First-principles data

At the r2SCAN meta-GGA level, a neutral fluorine vacancy defect (site 1 of 3) in a sheet of MgSb2F8 (relative to the pure elements, supercell of 33 atoms) shows an E_form of 4.94 eV. According to PET-OMat-S (machine-learned potential), a neutral lanthanum vacancy defect (6-fold site) in La5GaAl2 intermetallic (I4/mcm, tetragonal) (relative to the pure elements, supercell of 32 atoms) has an E_form of 1.12 eV. According to PET-OMAD-S (machine-learned potential), a neutral gold-on-tantalum antisite in Hf2TaAu intermetallic (P4/mmm, tetragonal) (relative to the pure elements, supercell of 32 atoms) (remark: doubtful: it relaxed to a cell whose proportions differ from the given one's by over 8%) has an E_form of -0.59 eV. According to GGA-PBEsol, a neutral titanium vacancy defect (site 1 of 3) in titanium tantalum aluminum carbide (Ti5TaAl2C4) (P-3m1, trigonal) (relative to the pure elements, supercell of 48 atoms) has an E_form of 5.26 eV. At the DFT-LDA level, a neutral tellurium-on-germanium antisite in CoGeTe (Pbca, orthorhombic) (relative to the pure elements, supercell of 24 atoms) (remark: doubtful: it includes the strain energy of another functional's geometry) shows an E_form of 0.90 eV. At the r²SCAN-L level, a neutral tin-on-titanium antisite (site 2 of 2) in Ti2NbSn intermetallic (Ama2, orthorhombic) (relative to the pure elements, supercell of 32 atoms) (remark: doubtful: it includes the strain energy of another functional's geometry) shows an E_form of 0.72 eV. At the SCAN level, a neutral interstitial nitrogen atom in Co2NiAl3 intermetallic (P4/mmm, tetragonal) (relative to the pure elements, supercell of 24 atoms) (remark: doubtful: it includes the strain energy of another functional's geometry) shows an E_form of 1.61 eV. At the GGA-PBEsol level, a neutral iridium vacancy defect in Ca4Ir intermetallic (Pm-3m, cubic) (Ca-rich limit, 40-atom supercell) (remark: doubtful) shows an E_form of -0.48 eV. At the MACE-MPA-0 (machine-learned potential) level, a neutral O vacancy (site 3 of 3) in Sr3La4O9 (R3) (32-atom cell, from the pure elements) shows an E_form of 5.34 eV. According to r2SCAN meta-GGA, a neutral germanium vacancy defect in Y2Ge2Bi (P4/mbm, tetragonal) (relative to the pure elements, supercell of 30 atoms) has an E_form of 0.63 eV. At the r²SCAN+D4 level, a neutral Al-on-Ga antisite (site 4 of 5) in Ga5Al3P5As3 (P1) (32-atom cell, from the pure elements) shows an E_form of -0.07 eV. According to r2SCAN meta-GGA, neutral interstitial strontium in Ba5Sr4 intermetallic (I4/mmm, tetragonal) (Ba-rich limit, 27-atom supercell) has an E_form of 1.82 eV. According to OFR2, a neutral palladium-on-cadmium antisite in CaPdCd intermetallic (Pnma, orthorhombic) (relative to the pure elements, supercell of 24 atoms) (remark: doubtful: it includes the strain energy of another functional's geometry) has an E_form of 0.21 eV. According to r2SCAN meta-GGA, a neutral cadmium-on-tin antisite in Cd2SnSiO6 (R3, rhombohedral) (relative to the pure elements, supercell of 40 atoms) has an E_form of 4.84 eV. According to HSE06 hybrid DFT, a neutral magnesium-on-strontium antisite (next to 12 Ag, 3 Mg and 1 Sr) in Sr3MgAg8 intermetallic (Cm, monoclinic) (relative to the pure elements, supercell of 36 atoms) (remark: doubtful: it includes the strain energy of another functional's geometry) has an E_form of 0.15 eV. According to r²SCAN+D3(BJ), a neutral selenium vacancy defect (site 2 of 2) in zirconium diselenide (P63/mmc, hexagonal) (Se-rich limit, 36-atom supercell) has an E_form of 2.15 eV. At the r2SCAN meta-GGA level, a neutral Zn vacancy (site 2 of 4) in Zn7Ga3 (P-1) (30-atom cell, Zn-rich) (remark: doubtful) shows an E_form of 0.11 eV. At the r2SCAN meta-GGA level, a neutral Se vacancy (next to 1 Hf and 2 Ti) in a sheet of HfTiVSe6 (27-atom cell, from the pure elements) shows an E_form of 1.16 eV. At the r2SCAN meta-GGA level, a neutral molybdenum vacancy defect in W5MoAl2 intermetallic (P-4m2, tetragonal) (relative to the pure elements, supercell of 32 atoms) shows an E_form of 3.83 eV. According to r2SCAN meta-GGA, a neutral copper-on-ruthenium antisite in RuCuAl4 intermetallic (P4/mmm, tetragonal) (relative to the pure elements, supercell of 24 atoms) has an E_form of 0.31 eV. At the r²SCAN+rVV10 level, a neutral interstitial carbon atom in iron germanide (Fe2Ge3) (P-4c2, tetragonal) (Ge-rich limit, 40-atom supercell) (remark: doubtful: it includes the strain energy of another functional's geometry) shows an E_form of 2.65 eV. According to r²SCAN-L, a neutral gold-on-platinum antisite (site 2 of 3) in Mg2Pt5Au intermetallic (Pbam, orthorhombic) (relative to the pure elements, supercell of 32 atoms) (remark: doubtful: it includes the strain energy of another functional's geometry) has an E_form of 0.29 eV. According to PET-OMat-S (machine-learned potential), a neutral gold vacancy defect (site 3 of 4) in Au3CuSn4 intermetallic (P-3m1, trigonal) (relative to the pure elements, supercell of 48 atoms) has an E_form of 1.00 eV. According to DFT-LDA, a neutral iridium vacancy defect in iridium boride (IrB3) (P63/mmc, hexagonal) (Ir-rich limit, 32-atom supercell) (remark: doubtful: it includes the strain energy of another functional's geometry) has an E_form of 1.08 eV. According to r2SCAN meta-GGA, a neutral cesium vacancy defect (next to 3 As and 9 Cs) in cesium arsenide (P63cm, hexagonal) (Cs-rich limit, 24-atom supercell) has an E_form of 0.99 eV. At the GGA-PBEsol level, a neutral rhodium-on-nickel antisite in YRh4NiGa2 intermetallic (P4/mmm, tetragonal) (relative to the pure elements, supercell of 32 atoms) shows an E_form of 0.61 eV. At the GGA-PBEsol level, a neutral In vacancy (6-fold site) in CdInGaO4 (Cm) (28-atom cell, from the pure elements) shows an E_form of 7.55 eV. According to AM05, a neutral Rh-on-Nb antisite in NbRhPtPd (I-4m2) (32-atom cell, from the pure elements) (remark: doubtful: it includes the strain energy of another functional's geometry) has an E_form of 2.23 eV. At the HSE06 hybrid DFT level, a neutral silver vacancy defect in TiAgAl2 intermetallic (I-4m2, tetragonal) (relative to the pure elements, supercell of 36 atoms) (remark: doubtful: it includes the strain energy of another functional's geometry) shows an E_form of 1.39 eV. At the r²SCAN+D3(BJ)-ATM level, a neutral barium vacancy defect (15-fold site) in Ba2YB2O6Cl (P21/m, monoclinic) (relative to the pure elements, supercell of 48 atoms) shows an E_form of 10.25 eV. At the PET-OMat-S (machine-learned potential) level, a neutral cadmium vacancy defect (next to 4 S) in Cd5S2Se3 (I-4m2, tetragonal) (relative to the pure elements, supercell of 30 atoms) shows an E_form of 3.84 eV. At the GGA-PBEsol level, a neutral calcium vacancy defect in calcium carbonate (P-1, triclinic) (relative to the pure elements, supercell of 30 atoms) shows an E_form of 9.60 eV.